Computed values

[HSE06 + spin-orbit coupling] SbSe in Imm2: undoped conductivity over relaxation time (300 K) = 1.2 ×10¹⁸ per Ω m s, undoped conductivity over relaxation time (600 K) = 5.1 ×10¹⁸ per Ω m s, undoped conductivity over relaxation time (900 K) = 11 ×10¹⁸ per Ω m s
[r2SCAN+rVV10] hafnium disulphide in R-3m: thermal pressure at 300 K (a) = 1.6 MPa/K, thermal pressure at 300 K (b) = 1.6 MPa/K, thermal pressure at 300 K (c) = 0.53 MPa/K